DFT results

With r2SCAN+rVV10, we obtain for a free-standing (110) slab of monoclinic (P21/c) Hf0.5Zr0.5O2 with 8 cation layers (alternating Hf/Zr layers, 1 substitution(s) of 2 Cl for one O per 38 Å² cell on each side) (remark: not checked against measurements) a mean cation q_Bader (cation layer 7 from the higher-E_vac face) of 2.65 e and a mean cation q_Bader (cation layer 8 from the higher-E_vac face) of 2.59 e.